Simulation summary

We ran LAK on r2SCAN geometries on a Zn atom (bonded to 5 O at 1.90 to 2.30 Å) in amorphous In-Ga-Zn-O (In:Ga:Zn = 1:2:1) (defect-free, quenched sample 2) (remark: such values missed their lab check; a learned potential made the glass) and found that its ⁶⁷Zn quadrupole coupling constant (C_Q) is -28.0 MHz.
When an O atom (bonded to 3 Ga at 1.85 to 1.92 Å) in amorphous InGaZnO₄ generated with a cooling rate of 270 K/ps (defect-free, quenched sample 2) is calculated with LAK on r2SCAN geometries (remark: such values missed their lab check; a learned potential made the glass), the oxygen-17 quadrupolar coupling C_Q is 5.33 MHz.
When the reaction CH3CH2CHC* → CH3CHCHC* + H* on Si-terminated CoSi2(111) is calculated with harmonic transition-state theory on rev-vdW-DF2 (remark: this method missed its lab check on barriers), the decadic logarithm of the forward rate coefficient in s⁻¹ at 200 °C is 3.5, the decadic logarithm of the forward rate coefficient in s⁻¹ at 300 °C is 5.1, the decadic logarithm of the forward rate coefficient in s⁻¹ at 400 °C is 6.2 and the log10 of the reverse rate constant in s⁻¹ at 300 °C, per site at unit coverages is 5.3.
When InP in F-43m (under a constant hydrostatic pressure of 8 GPa, in tension along [100], other stresses relaxed, stress and strain counted from the hydrostatic state) is calculated with RPBE (remark: past the first instability in r2SCAN), the true tensile stress σ at ε = 20% is 15.1 GPa, the true tensile stress σ at ε = 22.5% is 16.9 GPa, the true tensile stress σ at ε = 25% is 18.5 GPa, the true tensile stress σ at ε = 27.5% is 19.5 GPa, the true tensile stress σ at ε = 30% is 20.0 GPa and the true tensile stress σ at ε = 32.5% is 19.7 GPa.